Calculated properties

Compound  Symmetry  Case  Method  Remark  Result  observed
alpha-Sr2VO4  -  -  hybrid DFT (HSE06)  -  net magnetization 0.14 μ_B/atom  -
D022 VNi3  -  (100) surface, 7.1 Å thick layer  DFT (r2SCAN)  -  E_surf 2.98 J/m²  -
tetragonal hafnia  -  (100) surface, 8.9 Å thick layer  HSE06@PBE  -  VBM depth below vacuum 6.25 eV  -
orthorhombic tungsten phosphide  -  (100) surface, 8.5 Å thick layer  DFT (PBEsol)  -  vacuum work function 5.00 eV  -
tetragonal LiBGeO4  I-4, #82  -  DFT (r2SCAN)  -  enthalpy of formation -2.26 eV atom⁻¹  -
alpha-iron  -  -  EAM (force field)  -  Hill-averaged shear modulus GH 81.78 GPa; aggregate Young's modulus Y (VRH) 212.6 GPa; elastic stiffness constant C11 242.0 GPa; elastic stiffness constant C12 144.9 GPa; elastic stiffness constant C44 116.0 GPa; Poisson's ratio (Voigt–Reuss–Hill average) 0.300  shear modulus = 82 GPa (α bcc), Young's modulus = 210 GPa (99% Fe), C11 = 226 GPa (α, 298 K), C12 = 136 GPa (single crystal, 300 K), C44 = 116 GPa (α, 298 K), Poisson's ratio = 0.29 (α, 298 K)
alpha-diplatinum silicide  -  (101) surface, 9.8 Å thick layer  SevenNet-l3i5 (machine-learned potential)  doubtful  E_surf 1.07 J/m²  -
rhombohedral bismuth arsenide  R3m, #160  neutral As vacancy, in the arsenic-rich limit, using a cell of 32 atoms  PET-MAD-S 1.6 (machine-learned potential)  -  defect formation energy 0.99 eV  -